Q: What does phonons alone in PBEsol, at 300 K give for Ba2Ag3Cd (Imm2)?
A: The mean free path of electrons at 300 K is 5.7 nm.

Task: estimate the phonons alone in PBEsol, at 300 K result for Zr2BI2 (P-3m1).
Answer: mean free path of electrons at 300 K 7.1 nm

Q: What does phonons alone in PBEsol, at 300 K give for PtCu (P4/mmm)?
A: The mean free path of electrons at 300 K is 13.6 nm.

Task: estimate the phonons alone in PBEsol, at 300 K result for SrAl2H2 (P-3m1).
Answer: mean free path of electrons at 300 K 41.2 nm

Task: estimate the phonons alone in PBEsol, at 300 K result for TaRh2Ir (P4/mmm).
Answer: mean free path of electrons at 300 K 15.3 nm

Q: What does phonons alone in PBEsol, at 300 K give for Al (P-3m1)?
A: The mean free path of electrons at 300 K is 18.9 nm.

Task: estimate the phonons alone in PBEsol, at 300 K result for LuZrCN (P4/mmm).
Answer: mean free path of electrons at 300 K 32.2 nm

Q: What does phonons alone in r2SCAN, at 300 K give for Ir2NbGa (I4/mmm)?
A: The mean free path of electrons at 300 K is 9.2 nm.